Computed values

Crystal & Symmetry & Method & Calculated minimum direct band gap [eV] \\
\hline
C12H12CuN10O6 & P-1 & hybrid DFT (HSE06) & 3.91 \\